Compound  Space group  Method  Density of electronic states g(E) within roughly 0.2 eV on either side of the Fermi level [states/eV per atom]
Pt4ZnGe2  P4/mmm  r2SCAN+SOC  0.291